DFT results

amorphous InGaZnO₄, In atom (bonded to 5 O; 2.64 Å from the defect) at an O vacancy holding two H (charge +2; as one H on metal and a hydroxyl; the missing O was bonded to 2 Ga and 1 Zn; nearest metals Ga at 2.0 Å, Zn at 2.1 Å, Ga at 2.5 Å, Ga at 3.1 Å and In at 3.4 Å) by HSE06 on r2SCAN geometries (remark: such values missed their lab check, which had only other elements; a learned potential made the glass) → quadrupole coupling C_Q of ¹¹⁵In 214 MHz
amorphous In2O3, In atom (bonded to 6 O; 2.62 Å from the defect) at interstitial H (charge +1; as a hydroxyl; nearest metals In at 2.6 Å, In at 2.6 Å, In at 2.9 Å, In at 3.0 Å and In at 3.2 Å) by LAK on r2SCAN geometries (remark: such values missed their lab check, which had only other elements; a learned potential made the glass) → quadrupole coupling C_Q of ¹¹⁵In -215 MHz
amorphous In-Ga-Zn oxide (In:Ga:Zn = 10:1:1), In atom (bonded to 5 O at 2.08 to 2.25 Å), defect-free, quenched sample 1 by r2SCAN with semicore states (remark: such values missed their lab check, which had only other elements; a learned potential made the glass) → quadrupole coupling C_Q of ¹¹⁵In 253 MHz
amorphous In-Ga-Zn-O (In:Ga:Zn = 5:1:3), In atom (bonded to 5 O at 2.07 to 2.20 Å), pristine, quenched model 3 by r2SCAN with semicore states (remark: such values missed their lab check, which had only other elements; a learned potential made the glass) → quadrupole coupling C_Q of ¹¹⁵In -238 MHz
amorphous In-Ga-Zn-O (In:Ga:Zn = 4:1:1), In atom (bonded to 5 O; 2.68 Å from the defect) at interstitial H (charge +1; as a hydroxyl; nearest metals In at 2.7 Å, Ga at 2.7 Å, In at 2.7 Å, In at 2.8 Å and In at 2.9 Å) by HSE06 on r2SCAN geometries (remark: such values missed their lab check, which had only other elements; a learned potential made the glass) → quadrupole coupling C_Q of ¹¹⁵In 203 MHz
amorphous In-Ga-Zn-O (In:Ga:Zn = 2:2:1), In atom (with a share of the trapped electrons; neighbours O at 2.11, 2.19, 2.22 and 2.24 Å; nearest metal In at 2.86 Å; 2.38 Å from the defect) at interstitial H (charge -1; as a hydroxyl; nearest metals Ga at 2.3 Å, In at 2.4 Å, In at 2.4 Å, Zn at 2.5 Å and Ga at 2.5 Å) by LAK on r2SCAN geometries (remark: such values missed their lab check, which had only other elements; a learned potential made the glass; it may ionize in a larger cell; metals trap two of the electrons, and in HSE06 such forms are almost never as stable as charge +1) → quadrupole coupling C_Q of ¹¹⁵In 253 MHz, field-gradient asymmetry η 0.20
amorphous In-Ga oxide (In:Ga = 3:1), In atom (bonded to 6 O at 2.11 to 2.27 Å), defect-free, quenched sample 2 by LAK on r2SCAN geometries (remark: such values missed their lab check, which had only other elements; a learned potential made the glass) → quadrupole coupling C_Q of ¹¹⁵In 212 MHz
amorphous In-Ga-Zn oxide (In:Ga:Zn = 2:1:1), In atom (bonded to 5 O at 2.03 to 2.39 Å), defect-free, quenched sample 6 by LAK on r2SCAN geometries (remark: such values missed their lab check, which had only other elements; a learned potential made the glass) → quadrupole coupling C_Q of ¹¹⁵In 180 MHz
amorphous In-Ga-Zn-O (In:Ga:Zn = 3:1:2), In atom (bonded to 6 O; to 5 O without the defect; 3.85 Å from the defect) at an O vacancy holding one H (charge -1; as H on metal; the missing O was bonded to 2 In and 2 Zn; nearest metals In at 1.3 Å, In at 1.7 Å, In at 2.8 Å, Zn at 3.8 Å and Ga at 3.8 Å) by HSE06 on r2SCAN geometries (remark: such values missed their lab check, which had only other elements; a learned potential made the glass; metals trap two of the electrons, and in HSE06 such forms are almost never as stable as charge +1) → quadrupole coupling C_Q of ¹¹⁵In 191 MHz